[r²SCAN] Cr2CoRu (space group Immm): bulk modulus = 163 GPa
[r2SCAN+U] PuNaCs2F6 (space group Fm-3m): energy of formation = -3.5 eV per atom
[r2SCAN shifted to the HSE06 gap] ZnCa2N2 (space group I4/mmm): refractive index at long wavelengths = 2.37, electronic permittivity = 5.63, refractive index at 589 nm = 2.60, birefringence at long wavelengths = 0.486, birefringence at 589 nm = 0.688, onset of direct absorption at 1 per μm = 2.61 eV
[r2SCAN+rVV10 shifted to the HSE06 gap] C13H16N4O3 (space group P-1): refractive index at 589 nm (at 54° from a) = 1.54, refractive index at 589 nm (at 43° from c) = 1.75, refractive index at 589 nm (at 40° from b) = 1.85
[r2SCAN shifted to the HSE06 gap] PuInK2F8 (space group I-4m2): refractive index at long wavelengths = 1.53, electronic permittivity = 2.34, refractive index at 589 nm = 1.55, birefringence at long wavelengths = 0.018, birefringence at 589 nm = 0.022, Abbe number = 41
[HSE06] NpPaLiO6 (space group P-31c): calculated least direct gap = 3.61 eV
[r2SCAN+rVV10] Sr4Ge2Bi5 (space group P2/m): energy of formation = -0.7 eV per atom
[HSE06] Ba2GeBr6 (space group P21/c): calculated band gap = 3.8 eV
[r2SCAN+rVV10] YTlSiS4 (space group P21/m): calculated band gap = 2.8 eV
[r²SCAN] Ni8In2Bi (space group P4/mmm): nearest neighbours (Ni–In) = 2.59 Å, nearest neighbours (Ni–Ni) = 2.60 Å, nearest neighbours (Ni–Bi) = 2.63 Å
[r²SCAN] InVHfC (space group P63mc): largest spin moment within a sphere = 0.69 μB, mean spin splitting in the top 1 eV of filled states = 0.012 eV, mean spin splitting in the bottom 1 eV of empty states = 0.013 eV, largest spin polarisation of a current = 0.0 %
[r²SCAN] Ga5Zn (space group P4/mmm): mean Bader charge (Zn) = 0.06 e, mean Bader charge (Ga) = -0.01 e
[r2SCAN+rVV10] ZnHSe (space group C2/m): hole mass (along b) = 0.64 m_e, hole mass (along a) = 0.65 m_e
[r²SCAN] CrAlGe (space group Fdd2): electrons per atom (filled shells, Ge 4p) = 2.9, band centre from the Fermi level (filled shells, Ge 4p) = -4.08 eV
[r²SCAN] Ga3Pt4PdLa2 (space group P-4m2): mean Bader charge (La) = 1.67 e, mean Bader charge (Pd) = -0.36 e, mean Bader charge (Pt) = -1.08 e, mean Bader charge (Ga) = 0.45 e
[r²SCAN] Pt6Ba2SiAs (space group R-3m): bulk modulus = 122 GPa